Calculated properties

Compound, Space group, System, Method, Remark, Result
Si2Cl6 adsorbate on Ni/Si-terminated NiSi(111) with a preadsorbed dmap density of 1.9 nm⁻², -, "1.54 nm² cell, dmap: 1-dimethylamino-2-propoxide", rev-vdW-DF2, this method missed its lab check on clean surfaces; the layer has a lower arrangement that the search missed; the clean surface's cell may differ in width, change in adsorption energy from the clean surface (positive if weaker) -0.02 eV
"distorted, bare (100) slab of cubic TaN", -, "C atom (bonded to 3 H and N; one of 2 alike) of intact adsorbed HNMe2, adsorbate coverage of 0.65 per nm²", r2SCAN ΔSCF on r2SCAN+rVV10 geometries, "its lab check passed, but had no case like this; the thin slab distorts; the surface is metastable, as it has a lower form; the slab is probably too thin, so it may be 0.4 eV off", "core-level C 1s binding energy (from the Fermi level, calibrated to one measured line) 287.02 eV"
gaseous PtOF2, -, name: difluorooxoplatinum, G0W0@ωB97X-D3(BJ)//ωB97X-D3(BJ), not checked against measurements, "binding energy of occupied level 7 (counted from the highest, with levels of like energy grouped) 14.5 eV; binding energy of occupied level 8 (counted from the highest, with levels of like energy grouped) 14.9 eV; binding energy of occupied level 9 (counted from the highest, with levels of like energy grouped) 15.1 eV; binding energy of occupied level 10 (counted from the highest, with levels of like energy grouped) 15.4 eV; binding energy of occupied level 11 (counted from the highest, with levels of like energy grouped) 16.0 eV; binding energy of occupied level 12 (counted from the highest, with levels of like energy grouped) 16.5 eV"
transition state for gas-phase ligand exchange between WOF4 and In(CH3)3 to give WO(CH3)F3 and In(CH3)2F, -, "singlet pathway, elementary step 1 of 2", ωB97X-D3(BJ), -, In-F distance (bond that the reaction forms) 2.28 Å; In-F Mayer bond order (bond that the reaction forms) 0.17
bixbyite In2O3, -, "Ti(In)–O(i) pair, +2 charge state, spin-1/2, at the In site with 6 O neighbors at an average distance of 2.19 Å, near-C1 symmetry", PBEsol on HSE06 geometries, -, net spin on all the In atoms 0.00 electrons; net spin on all the O atoms 1.02 electrons; net spin on all the Ti atoms -0.02 electrons
rutile SnO2, P42/mnm, "Cr(Sn) center, charge -1, spin 3/2, about D2h symmetry", HSE06, -, net spin on all the Cr atoms 2.88 electrons; net spin on all the O atoms 0.10 electrons; net spin on all the Sn atoms 0.02 electrons
"layered hexagonal ZnO alloyed with Cd (25% of the cation sublattice), flat layers imposed", -, "Zn36Cd12O48 SQS supercell, one configuration, coherent with wurtzite (0001) at +2% biaxial strain", r2SCAN+rVV10, -, volume per cation site 23.75 Å³; c/a ratio 1.413; mean in-plane stress (positive if tensile) -10.6 GPa
interstitial Ta in a-SiCN:H with 39 at.% H, -, "q = +2 e, Fermi level in mid-gap, arithmetic mean over the global-minimum sites of the cells", HSE06 on r2SCAN geometries, not checked against measurements; the glass is a bond-switching model; the glass settled further in some cells, solution energy (against a free Ta atom) -3.82 eV
amorphous-phase Na2Si2O5, -, "one Ar atom, at one cell's bottleneck, in a ring of 2 Na, 5 Si and 7 O atoms, centred 1.3 Å from the nearest atom of the undisturbed glass, closest contact Ar to O 2.60 Å", r2SCAN+rVV10, a learned potential made the glass; bonds of the glass change, length of the hop over the barrier 7.1 Å; largest net move of an atom of the glass in the hop over the barrier 1.1 Å; barrier of that single hop from its shallower side (at coarser settings) 1.28 eV; barrier of that single hop from its deeper side (at coarser settings) 1.29 eV
amorphous In-Ga-Zn oxide (In:Ga:Zn = 1:3:6), -, "Ga atom (bonded to 5 O; to 4 O without the defect; 3.80 Å from the defect) at interstitial H (charge -1; as H on metal; nearest metals Zn at 1.6 Å, Zn at 1.7 Å, Zn at 2.9 Å, Zn at 3.1 Å and Zn at 3.2 Å)", r²SCAN, such values missed their lab check; a learned potential made the glass; usually not the lowest form at this charge; includes a lasting rearrangement of the glass, quadrupole coupling C_Q of ⁷¹Ga 15.6 MHz; field-gradient asymmetry η 0.49
surface obtained by adding 3.4 HBr units per nm² to clean Si(100) with p(2×2) dimer buckling, -, "recoil ejection of SiBr from the surface, entire SiBr fragment knocked perpendicularly away from the surface, initially held by 3 Si–Si bonds with its Si atom 2.07 Å lower than the highest atom, lateral cell area 1.18 nm², 0 K", r²SCAN, this method missed its lab check on differences between elements' cohesive energies, frozen-atom removal energy (to take neutral SiBr far away with every atom frozen) 6.40 eV
reaction TiCpCl3* → TiCpCl2* + Cl* on Si/Ti-terminated C54-TiSi2(131) (axes a < b < c), -, -, rev-vdW-DF2, "this method missed its lab check; the barrier may be too low, as DFT didn't follow the whole path; it probably has a faster way to split", activation barrier from the adsorbed reactant 0.01 eV; energy of the transition state relative to the gas-phase reactant -2.82 eV